First-principles data

At the PBE level, Al₂Ga₂Sc₃LuO₁₂ (#146) (under uniaxial strain of -1.2% in the [0001] direction) (remark: without LO-TO splitting) shows a highest phonon wavenumber at q = 0 (without LO–TO splitting) of 685 cm^-1.